Calculated properties

rhombohedral Ca-Cu-Rh compound Ca2CuRh3 (No. 166) | PET-OMat-S (machine-learned potential) | lowest Γ-point phonon frequency excluding acoustic modes (imaginary reported as negative) 95.61 cm-1
C18H8S4 (P21/c) | r2SCAN+D3(BJ) | enthalpy of formation 0.02 eV atom⁻¹